[rev-vdW-DF2] In₄AlPN₄ in Imm2, #44 (remark: doubtful: it includes the strain energy of another functional's geometry): ΔH_mix relative to In₄AlP₅ (Imm2) and In₄AlN₅ (Imm2) = 91.14 meV/atom